First-principles data

* TaNbO5 (space group Pmn2_1, orthorhombic), +2.4% isotropic strain within the (001) plane: DFT (PBEsol) theoretical bandgap 2.29 eV
* AgVO3 (space group Fd-3m): hybrid DFT (HSE06) theoretical bandgap 1.95 eV
* Ta2O5 (space group I4/mmm): HSE06@PBE theoretical bandgap 3.46 eV [expt.: Ta2O5 (phase not stated): band gap = 4.0 eV (approximate)]
* InGaAlP3 (space group P3m1, trigonal), uniaxial [1-100] strain of -2.25%: GW (G0W0@PBE) theoretical bandgap 1.60 eV